| Compound | Space group | Method | Volume [Å^3/atom] |
|---|---|---|---|
| KSe8 | I-4m2 | LDA | 30.8 |